Computed values

With RPBE, we obtain for CuBe2 (Fd-3m) (remark: not checked against measurements) a specific Sharvin conductance, (001) plane of 0.570 ×10¹⁵ S/m², a specific Sharvin conductance, (110) plane of 0.556 ×10¹⁵ S/m², a specific Sharvin conductance, (111) plane of 0.548 ×10¹⁵ S/m² and a ⟨G/A⟩ in the ballistic limit, averaged over all plane normals of 0.560 ×10¹⁵ S/m².
Calculations on WAlB (Cmcm) (r2SCAN structure, axes c < a < b) with r2SCAN with spin–orbit coupling yield a specific Sharvin conductance, (001) plane of 0.278 ×10¹⁵ S/m², a specific Sharvin conductance, (100) plane of 0.393 ×10¹⁵ S/m², a specific Sharvin conductance, (010) plane of 0.173 ×10¹⁵ S/m², a specific Sharvin conductance, (110) plane of 0.385 ×10¹⁵ S/m², a specific Sharvin conductance, (101) plane of 0.340 ×10¹⁵ S/m² and a specific Sharvin conductance, (011) plane of 0.274 ×10¹⁵ S/m².
Calculations on Ni₃Ca₂Ge₂ (#51) (r2SCAN-optimized geometry with lattice parameters b < c < a) with r2SCAN yield a specific Sharvin conductance, (001) plane of 0.139 ×10¹⁵ S/m², a specific Sharvin conductance, (100) plane of 0.377 ×10¹⁵ S/m², a specific Sharvin conductance, (010) plane of 0.496 ×10¹⁵ S/m², a specific Sharvin conductance, (110) plane of 0.488 ×10¹⁵ S/m², a specific Sharvin conductance, (101) plane of 0.280 ×10¹⁵ S/m² and a specific Sharvin conductance, (011) plane of 0.442 ×10¹⁵ S/m².
Calculations on Ga₈Rh₃Y₃ (#71) (crystal structure from r²SCAN, cell edges a, b, c in order of increasing length) with r2SCAN with spin–orbit coupling yield a specific Sharvin conductance, (111) plane of 0.371 ×10¹⁵ S/m².
Calculations on PdBa (#63) (crystal structure from r2SCAN, cell edges a, c, b in order of increasing length) with r2SCAN yield a specific Sharvin conductance, (001) plane of 0.0974 ×10¹⁵ S/m², a specific Sharvin conductance, (100) plane of 0.0603 ×10¹⁵ S/m², a specific Sharvin conductance, (010) plane of 0.0640 ×10¹⁵ S/m², a specific Sharvin conductance, (110) plane of 0.0615 ×10¹⁵ S/m², a specific Sharvin conductance, (101) plane of 0.0871 ×10¹⁵ S/m² and a specific Sharvin conductance, (011) plane of 0.0974 ×10¹⁵ S/m².
With r2SCAN, we obtain for Ir₂Lu₃Ge₃ (#63) (crystal structure from r²SCAN, cell edges a, b, c in order of increasing length) a specific Sharvin conductance, (001) plane of 0.260 ×10¹⁵ S/m², a specific Sharvin conductance, (100) plane of 0.378 ×10¹⁵ S/m², a specific Sharvin conductance, (010) plane of 0.245 ×10¹⁵ S/m², a specific Sharvin conductance, (110) plane of 0.367 ×10¹⁵ S/m², a specific Sharvin conductance, (101) plane of 0.374 ×10¹⁵ S/m² and a specific Sharvin conductance, (011) plane of 0.246 ×10¹⁵ S/m².
With HSE06, we obtain for CsCu4Se3 (P4/mmm) (r2SCAN structure) a specific Sharvin conductance, (001) plane of 0.0720 ×10¹⁵ S/m², a specific Sharvin conductance, (100) plane of 0.274 ×10¹⁵ S/m², a specific Sharvin conductance, (110) plane of 0.269 ×10¹⁵ S/m², a specific Sharvin conductance, (101) plane of 0.261 ×10¹⁵ S/m² and a specific Sharvin conductance, (111) plane of 0.262 ×10¹⁵ S/m².
With HSE06, we obtain for OsNbTe₄ (#31) (crystal structure from r²SCAN, cell edges a, b, c in order of increasing length) (remark: without dispersion, so weakly bound layers or chains may lie too far apart) a specific Sharvin conductance, (001) plane of 0.0541 ×10¹⁵ S/m², a specific Sharvin conductance, (100) plane of 0.212 ×10¹⁵ S/m², a specific Sharvin conductance, (010) plane of 0.0886 ×10¹⁵ S/m², a specific Sharvin conductance, (110) plane of 0.204 ×10¹⁵ S/m², a specific Sharvin conductance, (101) plane of 0.205 ×10¹⁵ S/m² and a specific Sharvin conductance, (011) plane of 0.0806 ×10¹⁵ S/m².
With r2SCAN, we obtain for CsCl-type LuPd (Pm-3m) (r2SCAN structure) a specific Sharvin conductance, (001) plane of 0.796 ×10¹⁵ S/m², a specific Sharvin conductance, (110) plane of 0.898 ×10¹⁵ S/m² and a specific Sharvin conductance, (111) plane of 0.940 ×10¹⁵ S/m².
With PBEsol, we obtain for CdAg (#221) (DFT-r2SCAN optimised crystal structure) (remark: the lattice has imaginary phonons at 295 K in one or more functionals) a specific Sharvin conductance, (001) plane of 0.833 ×10¹⁵ S/m², a specific Sharvin conductance, (110) plane of 0.807 ×10¹⁵ S/m² and a specific Sharvin conductance, (111) plane of 0.855 ×10¹⁵ S/m².
Calculations on Pt₂MoSi₃ (#26) (crystal structure from r2SCAN, cell edges a, c, b in order of increasing length) with PBEsol yield a specific Sharvin conductance, (001) plane of 0.346 ×10¹⁵ S/m², a specific Sharvin conductance, (100) plane of 0.322 ×10¹⁵ S/m², a specific Sharvin conductance, (010) plane of 0.188 ×10¹⁵ S/m², a specific Sharvin conductance, (110) plane of 0.307 ×10¹⁵ S/m², a specific Sharvin conductance, (101) plane of 0.355 ×10¹⁵ S/m² and a specific Sharvin conductance, (011) plane of 0.305 ×10¹⁵ S/m².
With LAK, we obtain for CaBe2Ge2-type Ir₂YSi₂ (DFT-r2SCAN optimised crystal structure) a specific Sharvin conductance, (001) plane of 0.230 ×10¹⁵ S/m², a specific Sharvin conductance, (100) plane of 0.563 ×10¹⁵ S/m², a specific Sharvin conductance, (110) plane of 0.559 ×10¹⁵ S/m², a specific Sharvin conductance, (101) plane of 0.535 ×10¹⁵ S/m² and a specific Sharvin conductance, (111) plane of 0.541 ×10¹⁵ S/m².
Calculations on Be₂Hf (#191) with PBEsol (remark: not checked against measurements; the lattice has imaginary phonons at 295 K in one or more functionals) yield a specific Sharvin conductance, (0001) plane of 0.944 ×10¹⁵ S/m², a specific Sharvin conductance, (101̄0) plane of 0.708 ×10¹⁵ S/m², a specific Sharvin conductance, (112̄0) plane of 0.721 ×10¹⁵ S/m², a specific Sharvin conductance, (101̄1) plane of 0.880 ×10¹⁵ S/m² and a ⟨G/A⟩ in the ballistic limit, averaged over all plane normals of 0.819 ×10¹⁵ S/m².
Calculations on fcc La (Fm-3m) (r2SCAN structure) with r2SCAN (remark: the structure isn't fully relaxed; the lattice has imaginary phonons at 295 K in one or more functionals) yield a specific Sharvin conductance, (001) plane of 0.925 ×10¹⁵ S/m², a specific Sharvin conductance, (110) plane of 0.910 ×10¹⁵ S/m² and a specific Sharvin conductance, (111) plane of 0.928 ×10¹⁵ S/m².
With LAK, we obtain for CdCu₂ Laves phase (#194) (DFT-r2SCAN optimised crystal structure) a specific Sharvin conductance, (0001) plane of 0.687 ×10¹⁵ S/m², a specific Sharvin conductance, (101̄0) plane of 0.789 ×10¹⁵ S/m², a specific Sharvin conductance, (112̄0) plane of 0.817 ×10¹⁵ S/m² and a specific Sharvin conductance, (101̄1) plane of 0.779 ×10¹⁵ S/m².
With PBEsol, we obtain for Pb₃InZr₅ (#193) (DFT-r2SCAN optimised crystal structure) a specific Sharvin conductance, (0001) plane of 0.429 ×10¹⁵ S/m², a specific Sharvin conductance, (101̄0) plane of 0.217 ×10¹⁵ S/m², a specific Sharvin conductance, (112̄0) plane of 0.219 ×10¹⁵ S/m² and a specific Sharvin conductance, (101̄1) plane of 0.379 ×10¹⁵ S/m².